First-principles data

## In2TiF6 (space group C2/m, monoclinic), O_F center (site 1 of 2), 1-in-18 replacement
HISS results
remark: doubtful
calculated widest DOS gap near the Fermi level EF: 1.207 eV

## TiCr2Mn (space group F-43m, cubic), Mn_Cr^{0} center (next to 4 Cr and 4 Mn), 32 atoms per supercell, pure elements as reference
DFT (PBEsol) results
defect formation energy: -0.07 eV

## Ba2RhPdGa (space group P4/nmm, tetragonal), Pd_Ga^{0} center, 30 atoms per supercell, pure elements as reference
PET-OMAD-S (machine-learned potential) results
defect formation energy: 1.17 eV

## FeBiO4 (space group Cmmm, orthorhombic), V_O^{0} center (4-fold site), supercell of 24 atoms
DFT (LDA) results
remark: doubtful: a label or description may not fit the structure that was computed
net spin magnetisation per cell: 17.9 μB